Computed values

Task: estimate the TASK result for a (11-20) slab of YHfP$_{2}$ (~8 Å thick, indexed on the ordered crystal's axes).
Answer: density of states within about 0.2 eV of the Fermi level 0.331 states/eV per atom

Task: estimate the SevenNet-l3i5+D3(BJ) (machine-learned potential) result for Rb$_{2}$ReI$_{6}$ (space group Fm-3m) (remark: not the ground state).
Answer: volume 38.6 Å³ per atom

Task: estimate the r2SCAN result for V$_{2}$CoNi$_{3}$ (space group C2).
Answer: density 8.406 g/cm³, mean distance to the nearest neighbour 2.470 Å, lattice constant a 4.286 Å, lattice constant b 7.601 Å, lattice constant c 4.285 Å and β of the conventional cell 107.6 °

Q: What does PBEsol give for the point defect $\mathrm{V_{Mg}}^{×}$ (next to 3 Ge, 1 Ir, 4 Mg and 3 Pd) in Mg$_{4}$IrPdGe$_{2}$ (space group P-6m2) (32 atoms per supercell)?
A: The density of states within about 0.4 eV of the Fermi level is 0.269 states/eV per atom.

Task: estimate the PBEsol result for the (010) surface plane of Li$_{2}$TlCl$_{3}$ (space group Immm) (t$_{film}$ = 7.7 Å).
Answer: ionization energy 6.15 eV

Task: estimate the HSE06 result for C substituting for Se (site 2 of 3) in Cu2CdSiSe4 (space group Pmn21) (1 in 16).
Answer: calculated gap between filled and empty levels 0.071 eV and largest spin moment on one atom 0.000 μB

Q: What does PET-OMat-S (machine-learned potential) give for Li$_{2}$BaSrBi$_{2}$ (space group P-3m1)?
A: The formation energy is -0.81 eV per atom.

Q: What does LDA give for the point defect $\mathrm{Ge_{As}}$ in Sc$_{4}$AsSb$_{3}$ (space group Cmmm) (substituted fraction x = 1/4) (remark: doubtful: it includes the strain energy of another functional's geometry)?
A: The substitution energy is 1.54 eV.